Simulation summary

Compound & Case & Functional & Remark & Spin-spin dipolar zero-field splitting parameter D [MHz] & Absolute value of the rhombic ZFS parameter E (spin-spin part) [MHz] \\
\hline
4H-silicon carbide & Mg-Al pair (Mg_Si–Al_Si), 4H, charge state 0, S = 3/2, hexagonal and quasi-cubic Si sites, approximately Cs symmetry & HSE06 & such values missed their lab check; not corrected for spin contamination; values under 150 MHz may be the supercell's & 160 & 2 \\